crystal & system & functional & remark & s-orbital spin population in the atom's PAW sphere [electrons] & p component of the local spin magnetization in the PAW sphere [electrons] & d-projected spin population within the atomic PAW sphere [electrons] \\
\hline
amorphous InGaO_x (In/Ga = 1/5) & Ga atom (neighbours O at 1.84, 1.85, 1.86 and 1.87 Å; nearest metal Ga at 3.07 Å; 4.65 Å from the defect) at an O vacancy (charge +1; the missing O was bonded to 1 In and 2 Ga; nearest metals Ga at 1.5 Å, Ga at 2.0 Å, In at 2.5 Å, Ga at 3.3 Å and Ga at 3.6 Å) & LAK on r2SCAN geometries & a learned potential made the glass; this form is never the stable one in HSE06 & 0.002 & 0.001 & 0.001 \\